First-principles data

| Crystal | Symmetry | Functional | Net moment [μB per atom] |
|---|---|---|---|
| Ti2FeRh5 | Pbam | r2SCAN meta-GGA | 0.00 |
| ZnInMoO4 | Imma, orthorhombic | r²SCAN+U | 0.00 |
| VWMnCo9 | R3m | r2SCAN meta-GGA | 1.09 |
| LaNi3 | R-3m, rhombohedral | r2SCAN meta-GGA | 0.07 |
| CuNi2IrO6 | P1, triclinic | r²SCAN+U | 0.20 |
| Na2CaUF8 | I-4m2, tetragonal | r²SCAN+U | 0.17 |
| ZrFe5 | P6/mmm | r2SCAN meta-GGA | 1.89 |
| La2FeAl4Ge2 | I4/mmm, tetragonal | r2SCAN meta-GGA | 0.06 |
| SrAgCdF6 | C2, monoclinic | r2SCAN meta-GGA | 0.11 |
| Y3MnC3 | Cmcm, orthorhombic | r2SCAN meta-GGA | 0.00 |
| CePuCl6 | P-6 | r²SCAN+U | 0.75 |
| K2UBr2Cl4 | C2/m, monoclinic | r²SCAN+U | 0.22 |